Within DFT-PBEsol, Hf_In in InP (indium phosphide) (substituted fraction x = 1/16) is found to have a net spin moment of the cell of 0.926 μB and a largest spin moment on one atom of 0.346 μB. Within DFT (r2SCAN), Ti2RuNiGe2 (100) [No. 31] (11.4 Å thick film) is found to have a work function of 4.39 eV.